## bare alpha-Al2O3 (0001), surface Al atom (bonded to 6 O; 0.7 Å below the adsorbate-free surface's top heavy atom) beside reacted HCOOH (split into CHO2 (on Al) and H (on O)), adsorbate coverage of 0.73 per nm²
r2SCAN ΔSCF on r2SCAN+rVV10 geometries results
remark: its calibration, in a metal, may not carry over; other products may be lower
core-level Al 2p3/2 binding energy (from the vacuum level of the adsorbate-free surface, calibrated to one measured line): 78.75 eV

## AlN(0001) with 75% NH2 and 25% NH3 on the top-layer Al sites, surface Al atom (bonded to 3 N, and to F of the adsorbate; 1.9 Å below the adsorbate-free surface's top heavy atom) beside reacted HF (split into F (on Al) and H (on N)), adsorbate coverage of 1.00 per nm²
PBEsol ΔSCF on r2SCAN+rVV10 geometries results
remark: its lab check passed, but had no case like this; the slab has an unscreened polarization field; the slab's own field lowers the top's lines by roughly 0.55 eV against the substrate's; its calibration, in a metal, may not carry over; other products may be lower
core-level Al 2p3/2 binding energy (from the vacuum level of the adsorbate-free surface, calibrated to one measured line): 77.30 eV

## bare RuAl(110) surface, surface Al atom (bonded to 6 Ru and 4 Al, and to C of the adsorbate; level with the adsorbate-free surface's top heavy atom) beside reacted ZnMe2 (split into CH3Zn (on Ru) and CH3 (on Al and Ru)), adsorbate coverage of 1.00 per nm²
r2SCAN ΔSCF on r2SCAN+rVV10 geometries results
remark: its lab check passed, but had no case like this; its calibration, in a metal, may not carry over; other products may be lower
core-level Al 2p3/2 binding energy (from the Fermi level, calibrated to one measured line): 72.31 eV

## bare NiAl(110) surface, surface Al atom (bonded to 6 Ni and 4 Al, and to Mg of the adsorbate; 0.1 Å below the adsorbate-free surface's top heavy atom) beside intact adsorbed MgCp2, adsorbate coverage of 1.08 per nm²
RPBE ΔSCF on r2SCAN+rVV10 geometries results
remark: its lab check passed, but had no case like this; partly dissociated, with a bond stretched by over 18%; its calibration, in a metal, may not carry over
core-level Al 2p3/2 binding energy (from the Fermi level, calibrated to one measured line): 72.36 eV